* missing O atom near the interface of Al-doped HfO$_2$/SiO$_2$ on an Si(001) substrate, 0.2 Å into the amorphous HfO2 from interface 3, the second interface of SiO2 with HfO2, total charge 0, reaction: the O vacancy + H2 → 2 H on its cations: RPBE (remark: one path at one site in one model; may include a change elsewhere in the stack; not checked against measurements) energy of the reaction-path starting point relative to the neutral site and H$_2$ at infinite separation 0.37 eV, ΔE$_{TS}$ vs. neutral site + H$_2$(g) 0.76 eV, E$_{FS}$ − E(site⁰) − E(H$_2$, gas) 0.50 eV